DFT results

Within PBEsol, Al4 Pt1 Rh2 (No. 65) is found to have a lowest optical phonon at the zone centre (negative if imaginary) of 110.9 cm⁻¹, an electron-phonon coupling constant λ of 0.301 and an electrons' mean free path at 300 K of 15.77 nm.
PtCoO₂ delafossite was studied in vdW-DF-cx (remark: doubtful: the average over energy may be far from the value at the Fermi level itself, and can even change the other way), where its density of states within about 0.2 eV of the Fermi level equals 0.209 states/eV per atom.